At the transition-state theory on rev-vdW-DF2//r²SCAN+rVV10 level, the reaction C5H14NSi* → CH2* + C4H12NSi* at a full inhibitor layer of (dimethylamino)trimethylsilane (bound by SiMe3(NMe2) → SiC5H14N* + ½ H2; 1.9 per nm²) on clean Cu(110) surface (1.08 nm² surface unit cell) (remark: r2SCAN+rVV10 missed its lab check on layers' densities and losses; the saddle may be that of another motion; with estimated vibrations) shows an Arrhenius activation energy of the forward reaction at 250 °C of 1.33 eV, a log10 of the forward reaction rate constant in s⁻¹, T = 250 °C of 0.7 and a base-10 logarithm of the per-site forward rate in s⁻¹ at 250 °C, assuming no reverse reaction of 0.7. At the transition-state theory on optB88-vdW//r²SCAN+rVV10 level, the reaction C4H9S* → C4H9* + S* at a full inhibitor layer of butanethiol (bound by BuSH → C4H9S* + H*; 5.1 per nm²) on clean C54-TiSi<sub>2</sub>(001) (1.57 nm² surface unit cell) (remark: r2SCAN+rVV10 missed its lab check on layers' densities and losses; the slab has a lower form; with estimated vibrations) shows an Arrhenius activation energy of the forward reaction at 250 °C of 0.93 eV, a log10 of the forward reaction rate constant in s⁻¹, T = 250 °C of 4.7 and a base-10 logarithm of the per-site forward rate in s⁻¹ at 250 °C, assuming no reverse reaction of 4.7. At the transition-state theory on rev-vdW-DF2//r²SCAN+rVV10 level, the reaction C2H5O* → C2H4O + H* at a full inhibitor layer of ethanol (bound by EtOH → C2H5O* + ½ H2; 5.4 per nm²) on clean Co(0001) surface (1.47 nm² surface unit cell) (remark: r2SCAN+rVV10 missed its lab check on layers' densities and losses) shows an Arrhenius activation energy of the forward reaction at 250 °C of 0.82 eV, a log10 of the forward reaction rate constant in s⁻¹, T = 250 °C of 5.2 and a log10 of the reverse rate constant in s⁻¹ at 250 °C of 11.0. At the transition-state theory on optB88-vdW//r²SCAN+rVV10 level, the reaction C7H18NSi* → CH2* + C6H16NSi* at a full inhibitor layer of (diethylamino)trimethylsilane (bound by SiMe3(NEt2) → SiC7H18N* + ½ H2; 1.9 per nm²) on clean Ru(0001) surface (1.57 nm² surface unit cell) (remark: r2SCAN+rVV10 missed its lab check on layers' densities and losses; with estimated vibrations) shows an Arrhenius activation energy of the forward reaction at 250 °C of 0.33 eV, a log10 of the forward reaction rate constant in s⁻¹, T = 250 °C of 9.7 and a base-10 logarithm of the per-site forward rate in s⁻¹ at 250 °C, assuming no reverse reaction of 9.7. At the transition-state theory on rev-vdW-DF2//r²SCAN+rVV10 level, the reaction C5H10F3OSi* + H* → C5H11F3OSi at a full inhibitor layer of (dimethylamino)dimethyl(3,3,3-trifluoropropyl)silane (bound by SiMe2(C2H4CF3)(NMe2) + H* → SiC5H10F3* + C2H7N; 1.7 per nm²) on amorphous HfO<sub>2</sub> with 6.7 OH per 100 Å² of surface (1.19 nm² surface unit cell) (remark: r2SCAN+rVV10 missed its lab check on layers' densities and losses; one patch of a glass that a learned potential made) shows an Arrhenius activation energy of the forward reaction at 250 °C of 0.61 eV, a log10 of the forward reaction rate constant in s⁻¹, T = 250 °C of 6.9, an Arrhenius-form activation energy for release of the gaseous product from the surface at 250 °C of 1.26 eV and a log10 of the first-order rate constant for desorption of the gaseous product in s⁻¹ at 250 °C of 7.4. According to transition-state theory on rev-vdW-DF2//r²SCAN+rVV10, the reaction C3H9Si* → CH3* + C2H6Si* at a full inhibitor layer of (dimethylamino)trimethylsilane (bound by SiMe3(NMe2) → SiC3H9* + C2H6N*; 1.2 per nm²) on W(110) with a (2×1) overlayer of 0.5 ML O in threefold hollow sites (1.70 nm² surface unit cell) (remark: r2SCAN+rVV10 missed its lab check on layers' densities and losses; with estimated vibrations) has an Arrhenius activation energy of the forward reaction at 250 °C of 1.76 eV, a log10 of the forward reaction rate constant in s⁻¹, T = 250 °C of -4.0 and a base-10 logarithm of the per-site forward rate in s⁻¹ at 250 °C, assuming no reverse reaction of -4.0. According to transition-state theory on r²SCAN+rVV10, the reaction BuPO3H2* → BuPO3H2 at a full inhibitor layer of butylphosphonic acid (bound by BuPO3H2 + OH* → PC4H10O3* + H2O; 3.4 per nm²) on amorphous MoO<sub>3</sub> surface bearing 4.1 OH groups per square nanometer, a model of the native oxide on Mo metal (1.46 nm² surface unit cell) (remark: this method missed its lab check on layers' densities and losses; from a constrained structure, not a true saddle; one patch of a glass that a learned potential made; with estimated vibrations) has an Arrhenius activation energy of the forward reaction at 250 °C of 1.52 eV, a log10(A/s⁻¹) for the forward reaction at 250 °C of 13.5 and a log10 of the forward reaction rate constant in s⁻¹, T = 250 °C of -1.2. According to transition-state theory on ωB97M-V//r²SCAN+rVV10, the reaction C9H22NO3Si* → C9H20O3Si + NH2* at a full inhibitor layer of (3-aminopropyl)triethoxysilane (bound by APTES → SiC9H22NO3* + H*; 1.7 per nm²) on amorphous Si<sub>3</sub>N<sub>4</sub>, surface groups: 4.3 NH<sub>2</sub>/nm² + 4.3 NH/nm² (1.16 nm² surface unit cell) (remark: r2SCAN+rVV10 missed its lab check on layers' densities and losses; its edge-sharing tetrahedra may be unusually reactive; one patch of a glass that a learned potential made; the slab has a lower form) has an Arrhenius activation energy of the forward reaction at 250 °C of 2.89 eV, a log10 of the forward reaction rate constant in s⁻¹, T = 250 °C of -15.4, a log10 of the reverse rate constant in s⁻¹ at 250 °C of -12.2, an Arrhenius-form activation energy for release of the gaseous product from the surface at 250 °C of 1.22 eV and a log10 of the first-order rate constant for desorption of the gaseous product in s⁻¹ at 250 °C of 8.0. According to transition-state theory on rev-vdW-DF2//r²SCAN+rVV10, the reaction C4H12NSi* → CH3* + C3H9NSi* at a full inhibitor layer of bis(dimethylamino)dimethylsilane (bound by SiMe2(NMe2)2 → SiC4H12N* + C2H6N*; 1.1 per nm²) on pristine TiN(100) (1.78 nm² surface unit cell) (remark: r2SCAN+rVV10 missed its lab check on layers' densities and losses; with estimated vibrations) has an Arrhenius activation energy of the forward reaction at 250 °C of 1.71 eV, a log10 of the forward reaction rate constant in s⁻¹, T = 250 °C of -3.5 and a base-10 logarithm of the per-site forward rate in s⁻¹ at 250 °C, assuming no reverse reaction of -3.5. According to transition-state theory on optB88-vdW//r²SCAN+rVV10, the reaction C2H5O* → C2H4O + H* at a full inhibitor layer of ethanol (bound by EtOH + OH* → C2H5O* + H2O; 5.7 per nm²) on wurtzite CoO(0001) with 5.7 bridging OH per nm² (a model of native cobalt oxide) (1.40 nm² surface unit cell) (remark: r2SCAN+rVV10 missed its lab check on layers' densities and losses; an unconfirmed saddle; the saddle may be that of another motion; this method nearly closes the oxide's gap; with estimated vibrations) has an Arrhenius activation energy of the forward reaction at 250 °C of 1.08 eV, a log10 of the forward reaction rate constant in s⁻¹, T = 250 °C of 3.1 and a log10 of the reverse rate constant in s⁻¹ at 250 °C of 10.2. At the transition-state theory on rev-vdW-DF2//r²SCAN+rVV10 level, the reaction C6H6O3P* + H* → PhPO3H2 at a full inhibitor layer of phenylphosphonic acid (bound by PhPO3H2 + OH* → PC6H6O3* + H2O; 3.4 per nm²) on amorphous SiO<sub>2</sub> with 4.1 OH per 100 Å² of surface (1.45 nm² surface unit cell) (remark: r2SCAN+rVV10 missed its lab check on layers' densities and losses; one patch of a glass that a learned potential made; the saddle may be that of another motion; the slab has a lower form) shows an Arrhenius activation energy of the forward reaction at 250 °C of 2.27 eV, a log10 of the forward reaction rate constant in s⁻¹, T = 250 °C of -7.0 and a log10 of the reverse rate constant in s⁻¹ at 250 °C of 11.1. According to transition-state theory on optB88-vdW//r²SCAN+rVV10, the reaction 2 SiC4H11O3* → Si2C4H13O6* + C4H9* at a full inhibitor layer of butyltrihydroxysilane (bound by Si(nBu)(OH)3 → SiC4H11O3* + ½ H2; 5.2 per nm²) on clean Mo(110) surface (1.54 nm² surface unit cell) (remark: r2SCAN+rVV10 missed its lab check on layers' densities and losses; from a constrained structure, not a true saddle; with estimated vibrations) has an Arrhenius activation energy of the forward reaction at 250 °C of 2.39 eV, a log10 of the forward reaction rate constant in s⁻¹, T = 250 °C of -9.6 and a base-10 logarithm of the per-site forward rate in s⁻¹ at 250 °C, assuming no reverse reaction of -9.6. According to transition-state theory on ωB97M-V//r²SCAN+rVV10, the reaction C6H6N* + H* → aniline at a full inhibitor layer of aniline (bound by aniline + OH* → C6H6N* + H2O; 3.3 per nm²) on hydroxylated (0001) surface of hexagonal La<sub>2</sub>O<sub>3</sub> with 10.0 OH groups per nm² (1.20 nm² surface unit cell) (remark: r2SCAN+rVV10 missed its lab check on layers' densities and losses; the slab has a lower form; the surface has many forms, and lower ones may exist) has an Arrhenius activation energy of the forward reaction at 250 °C of 0.82 eV, a log10 of the forward reaction rate constant in s⁻¹, T = 250 °C of 5.4 and a log10 of the reverse rate constant in s⁻¹ at 250 °C of 11.1. According to transition-state theory on rev-vdW-DF2//r²SCAN+rVV10, the reaction C4H9S* → C4H8 + SH* at a full inhibitor layer of butanethiol (bound by BuSH → C4H9S* + H*; 4.4 per nm²) on NiSi(010) without adsorbates, in the Pnma convention that takes b as the shortest axis (1.13 nm² surface unit cell) (remark: r2SCAN+rVV10 missed its lab check on layers' densities and losses; the slab has a lower form; with estimated vibrations) has an Arrhenius activation energy of the forward reaction at 250 °C of 1.32 eV, a log10 of the forward reaction rate constant in s⁻¹, T = 250 °C of 0.8, a log10 of the reverse rate constant in s⁻¹ at 250 °C of 9.3, an Arrhenius-form activation energy for release of the gaseous product from the surface at 250 °C of 0.44 eV and a log10 of the first-order rate constant for desorption of the gaseous product in s⁻¹ at 250 °C of 12.8. At the transition-state theory on optB88-vdW//r²SCAN+rVV10 level, the reaction C5H7O2* + H* → Hacac at a full inhibitor layer of acetylacetone (enol) (bound by Hacac + OH* → C5H7O2* + H2O; 2.5 per nm²) on disordered RuO2 layer on Ru(0001), with 3.8 OH per nm² (a model of ruthenium's native oxide) (1.57 nm² cell) (remark: r2SCAN+rVV10 missed its lab check on layers' densities and losses; a higher saddle may lie on the way; a structure isn't fully relaxed; its electronic state is in doubt; one patch of a glass that a learned potential made; other bonds change too) shows an Arrhenius activation energy of the forward reaction at 250 °C of 2.26 eV, a log10 of the forward reaction rate constant in s⁻¹, T = 250 °C of -7.5 and a log10 of the reverse rate constant in s⁻¹ at 250 °C of 10.0. According to transition-state theory on rev-vdW-DF2//r²SCAN+rVV10, the reaction C4H10O3P* + H* → BuPO3H2 at a full inhibitor layer of butylphosphonic acid (bound by BuPO3H2 + OH* → PC4H10O3* + H2O; 1.4 per nm²) on amorphous WO<sub>3</sub> with 4.1 OH/nm² (model of the native oxide on W) (1.46 nm² surface unit cell) (remark: r2SCAN+rVV10 missed its lab check on layers' densities and losses; one patch of a glass that a learned potential made; the reference surface relaxed to a lower form) has an Arrhenius activation energy of the forward reaction at 250 °C of 0.07 eV, a log10 of the forward reaction rate constant in s⁻¹, T = 250 °C of 12.2, an Arrhenius-form activation energy for release of the gaseous product from the surface at 250 °C of 2.20 eV and a log10 of the first-order rate constant for desorption of the gaseous product in s⁻¹ at 250 °C of 0.0.